Calculations on Fe3SSe2 in P4/nmm, tetragonal (-1.6% biaxial strain in the (001) plane) with rev-vdW-DF2 yield a lattice strain Δd/d0 of the (001) planes of 1.777 %. With GGA-PBEsol, we obtain for CdZnO2 (cadmium zinc oxide) in P-4m2, tetragonal (-2.4% biaxial strain in the (001) plane) a lattice strain Δd/d0 of the (001) planes of 3.607 %. With GGA-PBE, we obtain for Zr2CrB2 (zirconium chromium boride) in P4/mbm, tetragonal (+1% biaxial strain in the (001) plane) (remark: not the ground state) a lattice strain Δd/d0 of the (001) planes of -0.621 %. With GGA-PBEsol, we obtain for Fe7PtPd6 in P4/mmm (-0.75% biaxial strain in the (001) plane) a lattice strain Δd/d0 of the (001) planes of 0.791 %. With LDA, we obtain for defect chalcopyrite Al2CdTe4 in I-4, tetragonal (+1.5% biaxial strain in the (001) plane) a lattice strain Δd/d0 of the (001) planes of -1.724 %. With GGA-PBEsol, we obtain for beta-tin-type indium(III) antimonide (-0.8% biaxial strain in the (001) plane) a lattice strain Δd/d0 of the (001) planes of 0.319 %. With GGA-PBE, we obtain for chalcopyrite copper gallium selenide (-1.5% biaxial strain in the (001) plane) a lattice strain Δd/d0 of the (001) planes of 1.688 %. With GGA-PBE, we obtain for HfZrTi2O8 (hafnium zirconium titanium oxide) in I-4, tetragonal (+1.5% biaxial strain in the (001) plane) a lattice strain Δd/d0 of the (001) planes of -1.137 %.